First-principles data

- GeIn2Te4, point defect V_Ge⁰ in a sheet, 28-atom cell: GGA-PBEsol work function 5.40 eV
- ordered SnS1.4Se0.6 (Cm, monoclinic), ultrathin sheet, 1 layer: PBE+D3(BJ) cleavage energy 0.34 J/m2
- TaPt3 (Pmmn, orthorhombic): r²SCAN density of states within about 0.4 eV of the Fermi level 0.504 states/eV per atom
- ordered Ta0.5Nb0.5Ru (P4/mmm, tetragonal), (110) surface plane, 6.4 Å film: DFT-LDA work function 4.56 eV
- Rb4PdPtC4 (C2/m, monoclinic): GGA-PBE mean electronic relative permittivity 5.705, long-wavelength refractive index (mean over directions) 2.389
- Bi4AsTe4Cl (C2/m, monoclinic), ultrathin sheet, 1 layer: PBE+D3(BJ) (remark: doubtful: the gap is so narrow that the bands may be inverted) electron effective mass 0.09 m_e
- SnHfSi2O8 (Cmmm, orthorhombic): r²SCAN volume 10.0 Å³/atom
- NaNbO3 (R3c), (11-20) surface, 8.1 Å film: PBE0@PBE ionization potential 8.74 eV
- ordered In0.5Ga0.5P0.5As0.5 (Cm, monoclinic), point defect Hf_In (next to 3 As and 1 P), 12.5% Hf: HSE (remark: doubtful: the moment doesn't fit the electron count, so bands are partly filled on this k-mesh) calculated widest gap near the Fermi level 1.545 eV, calculated gap between filled and empty levels 0.000 eV, net spin moment of the cell 0.500 μB, largest spin moment on one atom 0.163 μB
- ZnO, (10-10) surface plane, 5.7 Å film: GGA-PBE surface energy 0.77 J/m2
- CdHg4ZnSe3Te3 (Cm, monoclinic): r²SCAN formation energy -0.35 eV/atom
- ordered Sn0.25Ge0.75S0.25Se0.75 (Pm, monoclinic): GGA-PBE calculated band gap 0.74 eV